DFT results

(111) face of bare gold, ordered monolayer of the phosphonic acid C10H6F17O3P (R-PO(OH)2 → RPO3* + H2, R = 1H,1H,2H,2H-perfluorodecyl), 2.29 molecules/nm², 1 per cell by r²SCAN+rVV10 on rev-vdW-DF2 geometries (remark: this kind of calculation missed its lab check; such changes were mostly too negative; without the herringbone reconstruction) => work function shift ΔΦ on coating 1.79 eV